Computed values

| Compound | Space group | System | Method | Remark | Migration volume in the basal plane [Å3] | Modulus of the saddle-point imaginary phonon frequency for migration perpendicular to the c axis [THz] |
|---|---|---|---|---|---|---|
| Pt2Si | I4/mmm | interstitial Si | r²SCAN | not checked against measurements; the path runs obliquely to this direction | 5.1 | 2.5 |